Calculations on F migration by the interstitial mechanism in hcp Co [P63/mmc] (path: the lowest for long-range travel) with RPBE yield a migration energy of 0.37 eV. With GGA-PBEsol, we obtain for Mg migration by the vacancy mechanism in Al [Fm-3m] (path: the lowest for long-range travel, on Al's site, paired with a vacancy of Al) a migration energy of 0.57 eV. Calculations on Al diffusion via vacancies in niobium nitride (NbN) [P-6m2] (replacing niobium, with a niobium-site vacancy as its partner) with r²SCAN (remark: not checked against measurements; activation energies built on it missed their lab check) yield a migration barrier within the (001) plane of 2.70 eV, an upper limit on the migration energy for diffusion in all three dimensions of 3.64 eV and a highest saddle-point energy for solute jumps, relative to the most stable solute–vacancy pair of 1.03 eV. With HSE, we obtain for vacancy-mediated Si diffusion on the Zn sublattice in B4 zinc oxide (path: the lowest for long-range travel within one plane, charge 0) (remark: not checked against measurements) a migration energy of 2.71 eV.